First-principles data

AuIn2S (R-3m) | r2SCAN meta-GGA | states at the Fermi level 0.28 per eV per atom
CaMgCu₁₀ (No. 47) | r2SCAN meta-GGA | states at the Fermi level 0.31 per eV per atom
HoRu₃B₂ (No. 191) | r2SCAN meta-GGA | states at the Fermi level 0.59 per eV per atom
TaNi₂Te₂S (No. 11) | r2SCAN+rVV10 | states at the Fermi level 0.51 per eV per atom
W₂O₄(PO₄) (No. 19) | r2SCAN+U | states at the Fermi level 0.066 per eV per atom
BaMg₂AgGe (No. 107) | r2SCAN meta-GGA | states at the Fermi level 0.41 per eV per atom
BaMg2IrIn (P4/mmm) | r2SCAN meta-GGA | states at the Fermi level 0.46 per eV per atom
LaSb2O6 (P-31m) | r2SCAN meta-GGA | states at the Fermi level 0.25 per eV per atom